Calculated properties

Within PET-OMat-S (machine-learned potential), a neutral Nb-on-Mo antisite in MoNbN2 [P-6m2] (36-atom cell, from the pure elements) is found to have an energy of formation of -2.01 eV. Within PBE+D3(BJ), neutral gallium on the boron site (site 1 of 3) in Al2GaB3N6 [Cm] (36-atom supercell, elemental reference states) is found to have an energy of formation of 2.88 eV. Within DFT (PBEsol), a neutral Sb interstitial in BaTaSbO6 [P312] (27-atom cell, from the pure elements) is found to have an energy of formation of 2.55 eV. Within DFT (PBE), neutral tin on the germanium site (site 2 of 3) in Sn2Si4C3Ge3 [P3m1] (36-atom supercell, elemental reference states) (remark: doubtful: it includes the strain energy of another functional's geometry) is found to have an energy of formation of 1.31 eV. A neutral lanthanum monovacancy in AgLa3GeS7 [P63] (24-atom supercell, elemental reference states) was studied in rSCAN (remark: doubtful: it includes the strain energy of another functional's geometry), where its energy of formation equals 9.15 eV. Within DFT-LDA, a neutral sulfur monovacancy in WSTe [P-6m2] (-1.2% biaxial (0001) strain, 24-atom supercell, elemental reference states) (remark: doubtful: it includes the strain energy of another functional's geometry) is found to have an energy of formation of 4.43 eV. Within SevenNet-0 (machine-learned potential), a neutral Au vacancy (2-fold site) in tetragonal CsAuCl3 perovskite [I4/mmm] (30-atom cell, from the pure elements) is found to have an energy of formation of 1.12 eV. Within PET-MAD-S 1.6 (machine-learned potential), a neutral hafnium monovacancy in hafnium platinum silicide HfPtSi2 [Pmn21] (32-atom supercell, elemental reference states) is found to have an energy of formation of 2.19 eV.